PBEsol gives tetragonal Co2 Cu1 Ni1 (space group P4/mmm) a formation energy of 0.12 eV per atom.
SevenNet-l3i5 (machine-learned potential) gives tetragonal Hf1 O6 Pb2 Zr1 (space group P4/mmm) a formation energy of -2.46 eV per atom.
PBEsol predicts that monoclinic Bi2 F8 Na1 Rb1 (space group P2/m) has a formation energy of -2.54 eV per atom.
LDA gives trigonal Br1 Si2 Y3 (space group P-3m1) (remark: doubtful: it includes the strain energy of another functional's geometry) a formation energy of -1.03 eV per atom.
SevenNet-0 (machine-learned potential) predicts that TiFeCoNi (space group P4mm) has a formation energy of -0.21 eV per atom.
PBEsol predicts that rhombohedral Co1 Fe1 Ir2 Ti4 (space group R-3m) has a formation energy of -0.65 eV per atom.
optB88-vdW gives rhombohedral Cd1 O4 Zn3 (space group R3m) (remark: doubtful: it includes the strain energy of another functional's geometry) a formation energy of -1.56 eV per atom.
MACE-MPA-0 (machine-learned potential) predicts that trigonal Hf1 Se6 Ti1 Zr1 (space group P3m1) has a formation energy of -0.98 eV per atom.
PBEsol predicts that orthorhombic Fe1 Ge1 Si1 (space group Ima2) (remark: doubtful: it includes the strain energy of another functional's geometry) has a formation energy of -0.17 eV per atom.
PBEsol gives VRu2TaO8 (space group Cmm2) a formation energy of -1.98 eV per atom.
MS2 gives trigonal Au3 K1 O2 (space group P-3m1) (remark: doubtful: it includes the strain energy of another functional's geometry) a formation energy of -0.16 eV per atom.
PBEsol gives tetragonal Ag1 Mo4 (space group I4/mmm) a formation energy of 0.33 eV per atom.
PET-OMat-S (machine-learned potential) predicts that cubic Au1 Bi1 In2 (space group F-43m) has a formation energy of 0.05 eV per atom.
PW91 gives cubic Co5 Ti3 (space group Im-3m) (remark: doubtful: it includes the strain energy of another functional's geometry) a formation energy of -0.25 eV per atom.
rVV10 predicts that monoclinic Se5 Te3 W4 (space group Cm) (remark: doubtful: it includes the strain energy of another functional's geometry) has a formation energy of -0.21 eV per atom.
LDA gives orthorhombic Nb2 O6 Pb1 Ta1 (space group Amm2) a formation energy of -2.27 eV per atom.
PBE gives cubic Au1 Ga1 Lu1 Sc1 (space group F-43m) a formation energy of -0.70 eV per atom.
PET-OMat-S (machine-learned potential) gives trigonal C1 Ge7 Si6 Sn2 (space group P3m1) a formation energy of 0.24 eV per atom.
LDA gives hexagonal Sn2 Sr1 (space group P6/mmm) a formation energy of -0.51 eV per atom.
PBE gives hexagonal Mn1 Nb1 Pb1 (space group P-62m) (remark: doubtful: it includes the strain energy of another functional's geometry) a formation energy of 0.50 eV per atom.
RPBE predicts that hexagonal Ba1 Tl2 (space group P63/mmc) has a formation energy of -0.42 eV per atom.
r2SCAN gives NbSiC2 (space group P3m1) a formation energy of -0.09 eV per atom.
LDA gives trigonal Re1 S2 Se2 Sn1 (space group P3m1) (remark: doubtful: it includes the strain energy of another functional's geometry) a formation energy of -0.15 eV per atom.
PBE gives monoclinic Al7 Cu1 Ta1 W2 (space group Cm) a formation energy of -0.13 eV per atom.